InGaPSb [P3m1] was studied in PET-OMAD-S+D3(BJ) (machine-learned potential) (remark: without LO-TO splitting), where its maximum zone-center phonon frequency (no LO-TO splitting) equals 337 cm⁻¹.